First-principles data

(112)-oriented MoZrN2 surface (Pnma) by r2SCAN meta-GGA → surface formation energy 2.0 J/m²
SbS2H (Pnma), compare: mixture by PBEsol against the same mixture relaxed again → ΔE vs. competing-phase mixture (PBEsol) -12 meV per atom
SnIn4O7 (Pmn2_1) by GW (G0W0 from HSE06) → calculated electronic band gap 3.2 eV
Ir2NbTi (P4/mmm) by PBEsol+DMFT at 600 K with a fixed double counting, paramagnetic → DMFT gap in the paramagnetic phase 0.0 eV, effective mass enhancement from dynamical mean-field theory 1.08, Sommerfeld constant per formula unit calculated within DMFT 3.7 mJ/(mol K²), equal-time local moment from DMFT 1.711 μB, long-time μ_loc (DMFT) 0.04 μB
beta-Sr2CrO4 (Pna21) by r²SCAN+U (remark: the magnetic order is undecided) → maximum local moment m_max 1.52 μB, saturation magnetisation μ_0M_s 0.00 T, energy of the lowest non-ferromagnetic order relative to the ferromagnetic state -1 meV per magnetic atom
Sb2AsS2 (C2/m) by r²SCAN+rVV10 → heat of formation -0.2 eV per atom
ZnBa4 (I4/mmm) by r2SCAN meta-GGA → magnetization M 0.0 μ_B/atom
O3-type sodium thiochromite by r2SCAN meta-GGA (remark: the magnetic order is undecided) → maximum local moment m_max 2.82 μB, saturation magnetisation μ_0M_s 0.49 T, energy of the lowest non-ferromagnetic order relative to the ferromagnetic state 0.0 meV per magnetic atom [expt.: ordered moment 2.48 μB (for Cr, powder neutron diffraction)]